First-principles data

WC predicts that a neutral missing Tl atom (V_Tl) (10-fold site) in orthorhombic KTl in Cmce, no. 64 (24-atom simulation cell) has a computed gap between filled and empty levels of 0.000 eV.
DFT (PBEsol) gives a Pt atom occupying a Rh lattice site (Pt_Rh) in orthorhombic RhScSi₃ in Cmmm, no. 65 (25% Pt doping) a density of states within about 0.4 eV of the Fermi level of 0.391 states/eV per atom.